formula  symmetry  system  method  remark  result
Y2ScGaO6  R-3  -  GW (G0W0@HSE06)  -  theoretical smallest direct gap 6.798 eV; median energy of the optical transitions 10.75 eV
niobium pentoxide  P-1  at a pressure of 4 GPa  DFT-LDA  -  hole mass (harmonic mean over directions) 2.056 m_e
Ni8SbP2  C2/m  -  DFT-LDA  doubtful: it includes the strain energy of another functional's geometry  formation energy -0.41 eV/atom
La3NiGa5  P-62m  -  DFT (PBEsol)  -  density of states within about 0.2 eV of the Fermi level 0.692 states/eV per atom
C2H6N10O2  P-1  -1% biaxial strain parallel to (001)  B1WC  -  theoretical band gap 4.69 eV
C18H10I2N2  P21/c  -  rVV10  -  theoretical band gap 1.98 eV
Cd3S2Se  C2/c  -  PET-OMAD-S (machine-learned potential)  -  shear modulus (Hill average) 34.00 GPa; Young's modulus (Hill average) 88.13 GPa; Poisson's ratio (Hill average) 0.296; longitudinal speed of sound in a polycrystal 4.264 km/s; transverse speed of sound in a polycrystal 2.296 km/s; elastic Debye temperature 278.3 K
Ti2GeN  P63/mmc  -  TPSS  -  density of states within about 0.2 eV of the Fermi level 0.533 states/eV per atom
Hf4GaC3  P63/mmc  -  MACE-MPA-0 (machine-learned potential)  -  formation energy -0.92 eV/atom
Al5P2As2Sb  R3m  -  r2SCAN meta-GGA  -  theoretical band gap 0.59 eV
K5CuAs2  R-3m  -  MACE-MPA-0 (machine-learned potential)  -  shear modulus (Hill average) 5.93 GPa; Young's modulus (Hill average) 15.66 GPa; elastic constant C11 25.97 GPa; elastic constant C12 11.67 GPa; elastic constant C13 4.36 GPa; elastic constant C33 38.99 GPa
gamma2-CoZn13  -  -  HSE06 hybrid DFT  -  formation energy -0.02 eV/atom